Computed values

compound, symmetry, system, functional, remark, result
diamond cubic Si, Fd-3m, "N-C pair (N_Si–C_i), total spin moment of 0 μB in the +1 charge state and 1 μB in the 0 charge state", r²SCAN, "other motions may carry the capture; the carrier changes its orbital on the way; such barriers missed their lab check, and real ones can be far lower", Marcus barrier for electron capture in charge state +1 0.25 eV
zinc-blende GaAs, F-43m, "Ga on As's site next to Si on As's site, charge 0, spin 1/2, about C1 symmetry", PBEsol on HSE06 geometries, sensitive to the k-mesh, total spin population on the As atoms 0.49 electrons; total spin population on the Ga atoms 0.50 electrons; total spin population on the Si atoms 0.01 electrons